1. SmScCo4 (No. 216): GGA-PBEsol (remark: doubtful) mass per unit volume 8.555 g/cm^3, mean nearest-neighbor separation 2.589 Å, lattice parameter a 6.943 Å, Co–neighbour distance averaged over the 6 closest atoms 2.455 Å
2. NaLi7B4O10 (No. 1): GGA-PBE mass per unit volume 2.122 g/cm^3, mean nearest-neighbor separation 1.599 Å, lattice parameter a 5.737 Å, cell length b 6.265 Å, c 6.653 Å, Na–neighbour distance averaged over the 4 closest atoms 2.334 Å